formula; case; functional; remark; result
ZnSnO3 (amorphous); reaction Sn-O + H2 → Sn-H + H-O of one molecule with one Sn-O bond, representative Sn–O bond of 2 Å, attacked Sn 5-coordinated by O, leaving O bonded to 2 Sn and 1 Zn at 126° and 132° to the bond, reactant complex with the molecule alongside; r2SCAN+rVV10; a learned potential made the glass; "Bader charge of the attacked Sn 2.50 e; Bader charge of the leaving O -1.28 e; Bader charge of the molecule's attacking H 0.00 e; Bader charge of the transferred H -0.03 e"
SnO2 (amorphous); reaction Sn-O + CH3OH → Sn-OCH3 + H-O of one molecule with one Sn-O bond, in the reaction product formed at one typical 2.13 Å bond, where the attacked Sn had 6 O ligands and the departing O bound 3 Sn at 99° and 105° to that bond; r2SCAN+rVV10; "a learned potential made the glass; other bonds change too; the molecule falls apart with no barrier; the attacked bond doesn't fully break"; "Bader charge of the attacked Sn 2.56 e; Bader charge of the leaving O -1.27 e; Bader charge of the molecule's O -1.23 e; Bader charge of the transferred H 0.66 e"